Task: estimate the DFT (PBEsol) result for Al2VF4 (I4/mmm, tetragonal) (remark: doubtful).
Answer: average Al-site bond length (9 nearest neighbors) 3.076 Å